Simulation summary

[optB86b-vdW on r2SCAN geometries] Pd2Si in P-62m, Co_Pd, the lowest of the inequivalent sites (remark: not checked against measurements): Co impurity formation energy, referenced to bulk Co and bulk Pd = 0.68 eV
[optB86b-vdW on r2SCAN geometries] AlV2C in P6_3/mmc, Pd_Al (remark: not checked against measurements): Pd impurity formation energy, referenced to bulk Pd and bulk Al = 0.19 eV
[optB86b-vdW on r2SCAN geometries] RuAl in Pm-3m, Sb on Ru's site, rich limits set by the pure elements or spontaneous vacancies, ignoring other compounds (remark: not checked against measurements; may not be converged with the cell's size): solution energy of Sb under Ru-rich conditions, relative to bulk Sb = 1.60 eV, solution energy of Sb under Al-rich conditions, relative to bulk Sb = 0.34 eV
[DD-PBE0 on r2SCAN geometries] extra manganese atom in organosilicate glass (SiCOH) in which every Si bears one methyl group, charge 0, mean over cells' lowest sites (remark: not checked against measurements; the glass is a bond-switching model): incorporation energy relative to an isolated Mn atom = -0.47 eV
[r2SCAN] Re in P63/mmc, Be on Re's site (remark: not checked against measurements): dissolution energy of Be, referenced to bulk Be = 0.66 eV
[r2SCAN+rVV10] amorphous SiO2 of ordinary density, built by bond switching, one Cl2 molecule, at one cell's lowest site, centred 2.88 Å from the nearest atom of the undisturbed glass, closest contact Cl to O 3.10 Å (remark: not checked against measurements; the glass is a bond-switching model): energy of solution from the gas phase (negative if energetically favourable) = -0.50 eV, ZPE correction to E_sol = 0.02 eV
[r2SCAN+rVV10 on rescaled r2SCAN geometries] AlTi2C in P6_3/mmc, F_i, most stable site, F next to 3 Al and 2 Ti, F taken from F2 gas (remark: not checked against measurements): dissolution energy neglecting zero-point vibrations = -3.32 eV, ZPE-corrected solution energy (ZPE from r2SCAN) = -3.31 eV
[DD-PBE0 on r2SCAN geometries] excess Co atom in non-crystalline Nb2O5, charge +3, Fermi level at mid-gap, mean over cells' lowest sites (remark: not checked against measurements; a learned potential made the glass; the glass settled further in some cells): incorporation energy relative to an isolated Co atom = -5.76 eV
[optB86b-vdW on r2SCAN geometries] AlTi2N in P6_3/mmc, Mg_Al (remark: not checked against measurements): Mg impurity formation energy, referenced to bulk Mg and bulk Al = 1.16 eV
[RPBE on r2SCAN geometries] Ni3Si in Pm-3m, Al_Ni (remark: not checked against measurements): Al impurity formation energy, referenced to bulk Al and bulk Ni = -0.45 eV
[PBE0-D3(BJ) on r2SCAN+rVV10 geometries] glassy GeO2, one NH3 molecule, at one cell's lowest site, centred 2.54 Å from the nearest atom of the undisturbed glass, closest contact H to O 1.79 Å (remark: not checked against measurements; a learned potential made the glass): energy of solution from the gas phase (negative if energetically favourable) = -1.36 eV
[optB86b-vdW on r2SCAN geometries] Ta2C in P-3m1, Fe_Ta (remark: not checked against measurements): Fe impurity formation energy, referenced to bulk Fe and bulk Ta = 2.23 eV
[RPBE on rescaled r2SCAN geometries] Mo3Si in Pm-3n, Cl trapped at a vacancy of Si, Cl next to 12 Mo, including the vacancy's formation, Cl taken from HCl with release of H2, removed Si referred to the pure element (remark: not checked against measurements): dissolution energy neglecting zero-point vibrations = 6.11 eV, ZPE-corrected solution energy (ZPE from r2SCAN) = 6.10 eV
[optB86b-vdW on r2SCAN geometries] TaC in Fm-3m, K_Ta, rich limits set by the pure elements or spontaneous vacancies, ignoring other compounds (remark: not checked against measurements): solution energy of K under Ta-rich conditions, relative to bulk K = 5.68 eV, solution energy of K under C-rich conditions, relative to bulk K = 5.09 eV
[r2SCAN+rVV10 on r2SCAN geometries] an extra Co atom in amorphous In2O3, charge +3, Fermi level at mid-gap, mean over cells' lowest sites (remark: not checked against measurements; a learned potential made the glass): E_sol (ref. bulk Co) = -2.83 eV, incorporation energy relative to an isolated Co atom = -7.72 eV
[r2SCAN on r2SCAN+rVV10 geometries] glassy TiSi2O6, one Kr atom, at one cell's lowest site, centred 2.73 Å from the nearest atom of the undisturbed glass, closest contact Kr to O 2.98 Å (remark: not checked against measurements; a learned potential made the glass; bonds of the glass change; counted from a lower form of the glass): energy of solution from the gas phase (negative if energetically favourable) = 0.43 eV
[RPBE on r2SCAN geometries] AlSc in Pm-3m, Ir_Sc (remark: not checked against measurements; may not be converged with the cell's size): Ir impurity formation energy, referenced to bulk Ir and bulk Sc = -0.26 eV
[r2SCAN+rVV10 on r2SCAN geometries] excess Ir atom in non-crystalline MgAl2O4, charge +2, Fermi level at mid-gap, mean over cells' lowest sites (remark: not checked against measurements; a learned potential made the glass): E_sol (ref. bulk Ir) = 5.01 eV, incorporation energy relative to an isolated Ir atom = -2.57 eV
[r2SCAN] TiRu in Pm-3m, Hf_Ru, rich limits set by the pure elements or spontaneous vacancies, ignoring other compounds (remark: not checked against measurements; may not be converged with the cell's size): solution energy of Hf under Ru-rich conditions, relative to bulk Hf = 3.06 eV, solution energy of Hf under Ti-rich conditions, relative to bulk Hf = 1.36 eV
[optB86b-vdW on r2SCAN geometries] IrO2 in P4_2/mnm, Sb_Ir (remark: not checked against measurements): Sb impurity formation energy, referenced to bulk Sb and bulk Ir = -1.01 eV
[PBEsol on r2SCAN geometries] TiSi2 in Cmcm, Fe_Si, the lowest of the inequivalent sites (remark: not checked against measurements): Fe impurity formation energy, referenced to bulk Fe and bulk Si = 0.81 eV
[r2SCAN] an extra Ni atom in amorphous SiOₓ with x = 1.5, charge 0, mean over cells' lowest sites (remark: not checked against measurements; the glass is a bond-switching model): E_sol (ref. bulk Ni) = 1.51 eV, incorporation energy relative to an isolated Ni atom = -3.08 eV
[RPBE on rescaled r2SCAN geometries] Ni2Al3 in P-3m1, interstitial He, most stable site, He next to 8 Al and 6 Ni, He taken from He gas (remark: not checked against measurements): dissolution energy neglecting zero-point vibrations = 1.69 eV, ZPE-corrected solution energy (ZPE from r2SCAN) = 1.79 eV
[r2SCAN] TiSi in Pnma, S trapped at a vacancy of Ti, S next to 1 Si and 4 Ti, host Si displaced off the lattice sites, including the vacancy's formation, S taken from S2 gas, removed Ti referred to the pure element (remark: not checked against measurements): dissolution energy neglecting zero-point vibrations = 2.81 eV, E_sol (with ZPE) = 2.84 eV